| Crystal | Space group | System | Theory | Remark | Result |
|---|---|---|---|---|---|
| Y6PbGe3Si4 | P1 | - | mBEEF | - | density of states within about 0.4 eV of the Fermi energy 0.409 states/eV per atom |
| spinel CuRh₂Se₄ | - | (100)-plane biaxial strain: -2.25% | DFT (r2SCAN) | - | density of states within about 0.4 eV of the Fermi energy 0.431 states/eV per atom; strain energy Es 7.628 meV/atom; mean in-plane normal stress in the tension-positive convention -2.891 GPa |
| Sr₄In₂Zn₆Sn₃Ge₅ | No. 42 | (001)-plane biaxial strain: +0.75% | DFT (r2SCAN) | - | density of states within about 0.4 eV of the Fermi energy 0.186 states/eV per atom; strain energy Es 0.990 meV/atom; mean in-plane normal stress in the tension-positive convention 0.868 GPa |
| Cu₄Rh₂NiAl₇ | No. 12 | - | r2SCAN+rVV10 | - | density of states within about 0.4 eV of the Fermi energy 0.257 states/eV per atom |
| W₆Cu₇ | No. 166 | uniaxially strained by +2% along [11̄00] | hybrid DFT (HSE06) | - | density of states within about 0.4 eV of the Fermi energy 0.461 states/eV per atom |
| Lu₃GeS₂ | No. 15 | - | DFT (r2SCAN) | - | density of states within about 0.4 eV of the Fermi energy 0.237 states/eV per atom |
| Zr₃HfSe₂Te₆ | No. 10 | (010)-plane biaxial strain: -1.2% | hybrid DFT (HSE06) | - | density of states within about 0.4 eV of the Fermi energy 0.118 states/eV per atom |
| In7Pb5 | Pmm2 | +2.25% biaxial strain in the (001) plane, other dimensions held | DFT (r2SCAN) | - | density of states within about 0.4 eV of the Fermi energy 0.466 states/eV per atom; mean in-plane normal stress in the tension-positive convention 1.845 GPa |
| Y₂Pt | No. 62 | - | vdW-DF2 | - | density of states within about 0.4 eV of the Fermi energy 0.960 states/eV per atom |
| La5ZnPb3 | P63/mcm | - | hybrid DFT (HSE06) | - | density of states within about 0.4 eV of the Fermi energy 0.842 states/eV per atom |
| GaAs | No. 63 | - | WC | - | density of states within about 0.4 eV of the Fermi energy 0.348 states/eV per atom |
| Zr₆CN₄O | No. 5 | - | SG4 | - | density of states within about 0.4 eV of the Fermi energy 0.307 states/eV per atom |
| Lu₄CSeS | No. 74 | - | DFT (PBEsol) | - | density of states within about 0.4 eV of the Fermi energy 0.475 states/eV per atom |
| Ag₂MnGaSe₄ | No. 5 | - | DFT (PBEsol) | - | density of states within about 0.4 eV of the Fermi energy 0.305 states/eV per atom; spin polarization around the Fermi energy 93.19 %; maximum atom-resolved spin moment 3.760 μB |
| In₃S₄ | No. 227 | uniaxially strained by -0.5% along [001] | DFT (r2SCAN) | - | density of states within about 0.4 eV of the Fermi energy 0.329 states/eV per atom; strain energy Es 0.054 meV/atom; applied uniaxial stress (σ > 0 for tension) -0.163 GPa |
| Au₃AgBi₂In₂ | No. 25 | - | hybrid DFT (HSE06) | - | density of states within about 0.4 eV of the Fermi energy 0.323 states/eV per atom |
| NbMo₂Mn₆Si₃ | No. 12 | - | AM05 | - | density of states within about 0.4 eV of the Fermi energy 0.771 states/eV per atom |
| Ti₂Pd₂SiGe | No. 11 | at a pressure of 8 GPa | hybrid DFT (HSE06) | doubtful: the average over energy may be far from the value at the Fermi level itself, and can even change the other way | density of states within about 0.4 eV of the Fermi energy 0.211 states/eV per atom |
| LiZrCoPb | No. 129 | - | r2SCAN+rVV10 | - | density of states within about 0.4 eV of the Fermi energy 0.676 states/eV per atom |
| Cs₂FeF₆ | No. 164 | ferromagnetically ordered | DFT (LDA) | - | density of states within about 0.4 eV of the Fermi energy 0.524 states/eV per atom; spin polarization around the Fermi energy -77.65 %; maximum atom-resolved spin moment 1.752 μB |
| CaNi2O3 | Pmmn | on the lattice of CaCu2O3 | DFT (PBEsol) | - | density of states within about 0.4 eV of the Fermi energy 1.073 states/eV per atom; spin polarization around the Fermi energy -11.00 %; maximum atom-resolved spin moment 0.108 μB |
| TaFe | Pm-3m | spins up-up-down-down | mTASK | - | density of states within about 0.4 eV of the Fermi energy 0.849 states/eV per atom; maximum atom-resolved spin moment 2.190 μB |
| Co₅PdAl₆ | No. 65 | - | MS-B86bl | - | density of states within about 0.4 eV of the Fermi energy 0.381 states/eV per atom; spin polarization around the Fermi energy 49.41 %; maximum atom-resolved spin moment 0.640 μB |
| Zr₄S₅Te₃ | No. 6 | - | r2SCAN+rVV10 | - | density of states within about 0.4 eV of the Fermi energy 0.152 states/eV per atom |